Simulation summary

monoclinic HfO2 (P21/c), Si on Hf's site next to Ti on Hf's site, charge 0 by DFT (r2SCAN) (remark: such values missed their lab check) → defect-induced change in the 1s binding energy of one oxygen atom 1.3 Å from the center of the defect (initial-state model, relative to the perfect crystal) 0.04 eV, defect-induced change in the 1s binding energy of one oxygen atom 1.9 Å from the center of the defect (initial-state model, relative to the perfect crystal) 0.26 eV, defect-induced change in the 1s binding energy of one oxygen atom 2.1 Å from the center of the defect (initial-state model, relative to the perfect crystal) 0.60 eV, defect-induced change in the 1s binding energy of one oxygen atom 2.2 Å from the center of the defect (initial-state model, relative to the perfect crystal) 0.25 eV, defect-induced change in the 1s binding energy of one oxygen atom 2.6 Å from the center of the defect (initial-state model, relative to the perfect crystal) -0.02 eV, defect-induced change in the 1s binding energy of one oxygen atom 2.9 Å from the center of the defect (initial-state model, relative to the perfect crystal) 0.08 eV